First-principles data

compound; case; method; remark; (+1/0) charge transition level above the VBM of amorphous Si3N4 [eV]; (0/-1) charge transition level above the VBM of amorphous Si3N4 [eV]; (-1/-3) charge transition level above the VBM of amorphous Si3N4 [eV]
near-interfacial N_i defect in a SiO2/Si3N4 stack; 3.1 Å inward from interface 1 in amorphous Si3N4, bonded to 1 N + 2 Si at q = +1 and to 3 Si at q = -3; HISS; "one site in one model; the same calculation in HSE06 missed its lab check"; 1.21; 2.04; 3.90